Calculated properties

Compound & Symmetry & Theory & Valence-band spin-splitting energy [meV] & k-linear spin-splitting coefficient of the valence band [eV Å] & Conduction-band spin splitting [meV] & Spin-splitting strength α in the conduction band [eV Å] \\
\hline
Rb(NH3)2Br & C2/c & r²SCAN with spin–orbit coupling & 0.00 & 0.00 & 0.00 & 0.00 \\